First-principles data

Butanethiol adsorbed on chlorine-functionalized SiO2(101) in the α-cristobalite phase with 4.9 Cl per nm² (1.63 nm² cell) was studied in rev-vdW-DF2//r²SCAN+rVV10 (remark: not checked against measurements), where its molecular adsorption energy (negative if bound) equals -0.37 eV.
Within r²SCAN+rVV10, tetrakis(ethylmethylamido)hafnium adsorbed on a full inhibitor layer of trimethoxy(propyl)silane (bound by Si(nPr)(OMe)3 → SiC6H15O3* + ½ H2; 1.9 per nm²), less one molecule per cell, on clean Ru(0001) (1.57 nm² cell) (remark: not checked against measurements; the inhibitors move aside, over an unknown barrier) is found to have a molecular adsorption energy (negative if bound) of -2.30 eV.
Within r²SCAN+rVV10, tricarbonyl(cycloheptatriene)molybdenum adsorbed on a full inhibitor layer of acetic acid (bound by AcOH + NH2* → C2H3O2* + NH3; 4.3 per nm²), less one molecule per cell, on amorphous Si3N4 with 4.3 NH2 and 4.3 NH per 100 Å² of surface (1.16 nm² cell) (remark: not checked against measurements; one patch of a glass that a learned potential made; the slab has a lower form) is found to have a molecular adsorption energy (negative if bound) of -0.86 eV.